At the DFT (PBEsol) level, In₂Ti₂O₇ (Fd-3m) shows a modulus of rigidity (G) of 55 GPa and a modulus of elasticity in tension of 152 GPa.

According to r2SCAN meta-GGA, Dy₂NiGe₆ (Cmce) has a modulus of rigidity (G) of 73 GPa and a modulus of elasticity in tension of 177 GPa.

At the r2SCAN meta-GGA level, CoRh₄Cd₂SiB₂ (P4/mbm) shows a modulus of rigidity (G) of 94 GPa and a modulus of elasticity in tension of 247 GPa.

According to r²SCAN+rVV10, ReTeSe (F-43m) has a modulus of rigidity (G) of 52 GPa and a modulus of elasticity in tension of 130 GPa.